At the rev-vdW-DF2 level, titanium cluster (n = 4) on a monolayer MoSe2 support (minimum-energy configuration found, non-reacted with the surface) (remark: the same calculation in r2SCAN+rVV10 missed its lab check; rests on an intact structure that is metastable against reacting with the surface) shows a binding energy per atom against isolated adatoms (positive if bound) of 1.34 eV, an energy to detach one atom as an isolated adatom of 1.24 eV, an energy per atom relative to the bulk metal of 1.86 eV, a binding energy per atom against free atoms (positive if bound) of 3.52 eV and an energy to split into adsorbed clusters of 2 and 2 atoms of 2.91 eV.
According to LAK on r2SCAN geometries, an O atom (bonded to 2 In and 2 Zn at 2.06 to 2.20 Å) in In-Ga-Zn oxide (amorphous, 5:1:6 metal atomic ratio) (pristine, quenched model 5) (remark: such values missed their lab check; a learned potential made the glass) has a quadrupole coupling C_Q of ¹⁷O of 4.48 MHz.
At the HISS level, an interstitial W atom (W_i) in alpha-Al2O3 (spin-polarized, total moment 0 μB at charge state +6 and 1 μB at charge state +5, not the lowest-energy structure but a metastable one at charge state +5) (remark: the same atoms are lower as another defect; one charge is never the lowest (negative U); an unsure charge correction; such values missed their lab check) shows a relaxation energy (charge +6, from the geometry of charge +5) of 1.23 eV, a Huang Rhys factor (charge +6, from the geometry of charge +5) of 14, an effective phonon energy (charge +6, along the +6/+5 configuration coordinate) of 78 meV, a relaxation energy (charge +5, from the geometry of charge +6) of 1.25 eV, a Huang Rhys factor (charge +5, from the geometry of charge +6) of 15 and an effective phonon energy (charge +5, along the +6/+5 configuration coordinate) of 77 meV.
According to r2SCAN with semicore states, a Zn atom (bonded to 4 O at 1.96 to 2.16 Å) in amorphous oxide of In and Zn in the atomic ratio 1:5 (pristine, quenched model 6) (remark: such values missed their lab check; a learned potential made the glass) has a quadrupole coupling C_Q of ⁶⁷Zn of -25.1 MHz.
According to DD-r2SCAN, Mg on C's site next to a vacancy of C in C in Fd-3m (in its lowest form at each charge) (remark: the spin is unsure) has a relaxation volume (charge 0) of 6.1 Å³, a slope of the formation energy with tensile biaxial strain in the (001) plane (charge 0) of -318 meV/%, a slope of the formation energy with tensile strain under uniaxial stress along [110] (charge 0, minimum over orientations) of -190 meV/% and a slope of the formation energy with tensile strain under uniaxial stress along [110] (charge 0, maximum over orientations) of -125 meV/%.
At the r2SCAN+rVV10//rev-vdW-DF2 level, HCOOH adsorbed on a (111) iridium surface already carrying 1.9 acetylacetonate groups per square nanometer (1.61 nm² cell, acac: acetylacetonate) (remark: the same calculation in rev-vdW-DF2 missed its lab check on clean surfaces; the clean surface's cell may differ in width) shows a change in adsorption energy from the clean surface (positive if weaker) of 0.00 eV.
According to RPBE//rev-vdW-DF2, bond scission in CH2C(CH2)N* giving CH2CN* and CH2* on the Si-terminated (111) facet of NiSi2 bearing 15.6 Si adatoms per nm² (cell cross-section 1.15 nm^2) (remark: the surface itself rearranges; the barrier may be too low, as DFT didn't follow the whole path) has an energy of the transition state less that on the clean surface, both relative to the gas of 0.34 eV.
According to ωB97M-V/SMD//B3LYP-D4, Ga–N bond scission in Ga(OH)F(H2O)-NHGa(OH)2(H2O), a molecular model of GaN, via acidic hydrolysis with H3O⁺ in water (1 M etchant, +3 explicit H2O, hydrolytic cleavage) (remark: this method missed its lab check; the change with temperature is unreliable; the metal has fewer neighbors than in many solids, so may react far more easily than its film; the metal may hold too few waters; ωB97M-V's barriers on metals are below measured ones; forms with a further bridge, which can be much lower, were left out) has a Gibbs energy barrier at 80 °C (largest rise from the reactants or any minimum reached first) of 71.1 kJ/mol, a log10 of the Eyring rate per bond in s⁻¹ (80 °C, 1 mol/L of etchant) of 2.4, a Gibbs energy barrier at 160 °C (largest rise from the reactants or any minimum reached first) of 75.5 kJ/mol and a log10 of the Eyring rate per bond in s⁻¹ (160 °C, 1 mol/L of etchant) of 3.9.
At the transition-state theory on RPBE level, a single Bi adatom on H/Ru(0001) (θ_H = 1 ML in fcc hollows) (remark: the same calculation in r2SCAN+rVV10 missed its lab check on barriers; the prefactor is assumed, and may be tenfold off) shows a rate per path of hopping in the easiest direction (25 °C) of 0.00013 s⁻¹, a rate per path of hopping in the easiest direction (100 °C) of 0.36 s⁻¹, a rate per path of hopping in the easiest direction (250 °C) of 3400 s⁻¹ and a rate per path of hopping in the easiest direction (400 °C) of 570000 s⁻¹.
At the r2SCAN+rVV10 level, the band of the Si-O stretch of OH bonded to Hf and Si (one mode per cell) at the reacting site after the step O-H* + HfCl4 → O-HfCl3* + HCl on a-SiO2 terminated by OH at an areal density of 4.1 nm⁻² (supercell cross-section 1.5 nm²) (remark: such values missed their lab check in r2SCAN+rVV10; one small patch, and a learned potential made the glass; the product may have lower forms) shows a harmonic wavenumber of 847 cm-1.
According to LAK on r2SCAN geometries, an O atom (bonded to 4 In at 2.18 to 2.23 Å) in amorphous oxide of In and Zn in the atomic ratio 2:1 (pristine, quenched model 3) (remark: such values missed their lab check; a learned potential made the glass) has a quadrupole coupling C_Q of ¹⁷O of -1.56 MHz.
According to RPBE on r2SCAN geometries, Bi on Zr's site in amorphous Ru50Zr50 (mean over sites) (remark: not checked against measurements; a learned potential made the glass; only 1 site gave a value) has a substitution energy (against bulk Bi and bulk Zr) of 1.47 eV.
At the r2SCAN-D4/SMD//B3LYP-D4 level, the Si–O cleavage reaction Si(CH3)2(OH)–OSiH3 + 2 HF in water (cluster model of low-k OSG) (+3 explicit H2O, [preassociated etchant] = 1 M, direct path, no adduct, not the lowest found) (remark: this method missed its lab check) shows a Gibbs energy barrier at 25 °C (largest rise from the reactants or any minimum reached first) of 77.1 kJ/mol.
At the LAK on r2SCAN geometries level, a metal with a share of the trapped electrons at interstitial H (charge -1; with two electrons trapped on metals) in In-Ga-Zn oxide (amorphous, 3:2:1 metal atomic ratio) (remark: such values missed their lab check, which had only other elements; a learned potential made the glass; most sites may ionize in a larger cell; some sites include a lasting rearrangement of the glass; most sites are probably less stable than at charge +1) shows a size of the quadrupole coupling C_Q of ¹¹⁵In (mean over 45 sites where that is In) of 259 MHz, a size of the quadrupole coupling C_Q of ¹¹⁵In (lowest of 45 sites where that is In) of 103 MHz, a size of the quadrupole coupling C_Q of ¹¹⁵In (highest of 45 sites where that is In) of 454 MHz, a scatter (1σ) of the size of the quadrupole coupling C_Q of ¹¹⁵In (over 45 sites where that is In) of 85 MHz, a size of the quadrupole coupling C_Q of ¹¹⁵In (mean over the 10 sites where it's bonded to 3 O) of 296 MHz and a size of the quadrupole coupling C_Q of ¹¹⁵In (mean over the 22 sites where it's bonded to 4 O) of 271 MHz.
At the HSE06 level, S on C's site next to a vacancy of Si in 4H-SiC in P63mc (4H polytype, charge -1, spin 1/2, on the hexagonal site of C and the quasi-cubic site of Si, about C1 symmetry, nucleus: S with 3 Si at 2.16 to 2.18 Å, part of the defect, 3.02 Å from the atom with the most spin) (remark: the isotropic part lacks core polarization) shows an isotropic ³³S hyperfine coupling a of 7.99 MHz and an axial ³³S hyperfine coupling b (A∥ = a + 2b) of 1.71 MHz.
At the RPBE//r2SCAN+rVV10 level, the reaction O-H* + O-AlMe2* → (O)2AlMe* + CH4 (later ligand exchange; following O-H* + AlMe3 → O-AlMe2* + CH4; the grafted Al is bonded to one O and one OH of the surface) on monoclinic HfO2(-111) bearing 2.3 terminal OH and 2.3 bridging OH per nm² (hydroxylated) (slab area 1.31 nm² per cell) (remark: r2SCAN+rVV10 missed its lab check on barriers) shows an activation barrier of 1.20 eV and a reverse barrier (from the adsorbed products) of 1.23 eV.